Calculated properties

Crystal & Case & Functional & Remark & Result \\
\hline
single gas-phase pair of neutral C and Br atoms & lowest state found, E(AB) − E(A) − E(B) & scalar-relativistic MP2 & not checked against measurements & interaction energy (0.9 Å apart) 62.89 eV; interaction energy (1 Å apart) 36.71 eV; interaction energy (1.1 Å apart) 20.19 eV; interaction energy (1.2 Å apart) 9.999 eV; interaction energy (1.3 Å apart) 3.837 eV; interaction energy (1.4 Å apart) 0.208 eV \\
single gas-phase pair of neutral K and Zn atoms & lowest state found, E(AB) − E(A) − E(B) & scalar-relativistic MP2 & not checked against measurements & interaction energy (1.8 Å apart) 5.993 eV; interaction energy (2 Å apart) 3.649 eV; interaction energy (2.2 Å apart) 2.193 eV; interaction energy (2.4 Å apart) 1.287 eV; interaction energy (2.6 Å apart) 0.728 eV; interaction energy (2.8 Å apart) 0.392 eV \\
single gas-phase pair of neutral Sn and Pt atoms & lowest state found, E(AB) − E(A) − E(B) & scalar-relativistic LDA & not checked against measurements & interaction energy (0.4 Å apart) 8463.2 eV; interaction energy (0.45 Å apart) 5886.3 eV; interaction energy (0.5 Å apart) 4232.8 eV; interaction energy (0.6 Å apart) 2345.3 eV; interaction energy (0.7 Å apart) 1347.0 eV; interaction energy (0.8 Å apart) 794.4 eV \\
single gas-phase pair of neutral Ru and Sn atoms & lowest state found, E(AB) − E(A) − E(B) & scalar-relativistic r²SCAN & not checked against measurements & interaction energy (1.4 Å apart) 43.39 eV; interaction energy (1.5 Å apart) 27.48 eV; interaction energy (1.6 Å apart) 16.99 eV; interaction energy (1.8 Å apart) 4.738 eV; interaction energy (2 Å apart) -0.461 eV; interaction energy (2.2 Å apart) -2.397 eV \\
single gas-phase pair of neutral Ca and V atoms & lowest state found, E(AB) − E(A) − E(B) & scalar-relativistic LDA & not checked against measurements & interaction energy (1.8 Å apart) 0.402 eV; interaction energy (2 Å apart) -0.738 eV; interaction energy (2.2 Å apart) -1.233 eV; interaction energy (2.4 Å apart) -1.403 eV \\
single gas-phase pair of neutral Mg and As atoms & lowest state found, E(AB) − E(A) − E(B) & scalar-relativistic Hartree-Fock & not checked against measurements & interaction energy (0.2 Å apart) 7595.9 eV; interaction energy (0.25 Å apart) 4789.2 eV; interaction energy (0.3 Å apart) 3138.9 eV; interaction energy (0.35 Å apart) 2129.0 eV; interaction energy (0.4 Å apart) 1489.4 eV; interaction energy (0.45 Å apart) 1076.7 eV \\
single gas-phase pair of neutral Mo and Pd atoms & lowest state found, E(AB) − E(A) − E(B) & scalar-relativistic CCSD(T) & not checked against measurements; less sure, as one determinant describes the pair poorly & interaction energy (1.8 Å apart) 2.727 eV; interaction energy (2 Å apart) -0.276 eV; interaction energy (2.2 Å apart) -1.072 eV \\
single gas-phase pair of neutral Te and Pt atoms & lowest state found, E(AB) − E(A) − E(B) & scalar-relativistic ωB97M-V & not checked against measurements; lacks spin-orbit coupling, which matters here & interaction energy (2 Å apart) -1.000 eV; interaction energy (2.2 Å apart) -2.925 eV \\